DFT results

Formula; Space group; Theory; Result; lab value
AlAgGeSe4; I-4; r2SCAN; theoretical lowest direct bandgap 1.96 eV; -
Zn2CdO3; Cc; r2SCANh; "theoretical lowest direct bandgap 1.39 eV; D_calc 6.19 g/cc; energy above the lowest-energy combination of other phases 49 meV atom⁻¹"; -
AlGaZnO4; Imma; HSE06; theoretical lowest direct bandgap 5.24 eV; -
Sc2Se3; Fddd; HSE06; theoretical lowest direct bandgap 1.47 eV; band gap 2.13 eV
VPbF6; P-1; HSE06; theoretical lowest direct bandgap 3.09 eV; -
KRbS; Pnma; HSE06; "theoretical lowest direct bandgap 3.41 eV; theoretical SOC-corrected band gap 3.41 eV"; -
cubic CsPbBr3; Pm-3m; HSE06; theoretical lowest direct bandgap 2.26 eV; -
gugiaite (BeCa2Si2O7); -; HSE06; theoretical lowest direct bandgap 7.16 eV; -
KO3; I4/mcm; HSE06; theoretical lowest direct bandgap 3.38 eV; -
VCa2O3; P-3m1; HSE06; "theoretical lowest direct bandgap 3.15 eV; D_calc 4.04 g/cc; energy above the lowest-energy combination of other phases 19 meV atom⁻¹"; -
Sr4Bi2O; I4mm; HSE06; "theoretical lowest direct bandgap 1.60 eV; theoretical SOC-corrected band gap 0.88 eV"; -
CuAl2Cr3S8; R3m; HSE06; theoretical lowest direct bandgap 2.14 eV; -
α-MgH2; -; r2SCAN; theoretical lowest direct bandgap 5.25 eV; -
AcSb; Fm-3m; HSE06; theoretical lowest direct bandgap 0.63 eV; -
wolframite-type MoMnO4; P2/c; HSE06; "theoretical lowest direct bandgap 2.94 eV; D_calc 5.19 g/cc; energy above the lowest-energy combination of other phases 28 meV atom⁻¹"; MoMnO4 (C2/m): density 4.05 g/cm³
V3LaO9; C2221; HSEsol; "theoretical lowest direct bandgap 4.33 eV; D_calc 3.50 g/cc; energy above the lowest-energy combination of other phases 32 meV atom⁻¹"; -